Simulation summary

According to r2SCAN, Zr2CuAl2 in C2/m has a stiffness coefficient c$_{11}$ of 240 GPa, a stiffness coefficient c$_{12}$ of 73.9 GPa, a stiffness coefficient c$_{13}$ of 57.5 GPa, a stiffness coefficient c$_{22}$ of 182 GPa, a stiffness coefficient c$_{23}$ of 99.2 GPa and a stiffness coefficient c$_{33}$ of 201 GPa.
According to r2SCAN, Ni$_{2}$Co$_{3}$La in P6/mmm has an occupation n_5d per La atom of 2.6, an occupied La 5d band center relative to the Fermi level of -2.79 eV, an occupation n_4f per La atom of 0.3, an occupied La 4f band center relative to the Fermi level of -1.79 eV, an occupation n_3d per Co atom of 7.7 and an occupied Co 3d band center relative to the Fermi level of -2.37 eV.
According to r2SCAN+rVV10, C$_{8}$H$_{8}$N$_{2}$O$_{2}$ in P$\bar{1}$ has a computed energy band gap of 3.08 eV.
At the r2SCAN level, Nb2Fe3Si in P63/mmc shows a formation energy per atom of -0.35 eV per atom.
At the r2SCAN+rVV10 level, Zn$_{2}$TlRbBr$_{6}$ in C2/c shows an energy above hull (E$_{hull}$) of 51 meV per atom, a cohesive energy of the solid of 2.72 eV per atom, a crystallographic density D$_{x}$ of 4.26 g/cm³ and a SOC-corrected formation energy of -1.153 eV per atom.
At the r2SCAN level, Ga$_{10}$PdLa$_{2}$ in I4/mmm shows a stiffness coefficient c$_{11}$ of 119 GPa, a stiffness coefficient c$_{12}$ of 63.5 GPa, a stiffness coefficient c$_{13}$ of 54.7 GPa, a stiffness coefficient c$_{33}$ of 143 GPa, a stiffness coefficient c$_{44}$ of 46.9 GPa and a stiffness coefficient c$_{66}$ of 29.3 GPa.
According to r2SCAN, FeLiP in P4/nmm has a volume dependence of the magnetic moment, ∂ln m/∂ln V of 1.38 and a bulk modulus under hydrostatic loading of 51.9 GPa.
At the HSE06 level, AlY$_{9}$Si$_{3}$S$_{21}$ in R3 shows a computed SOC-corrected band gap of 3.11 eV.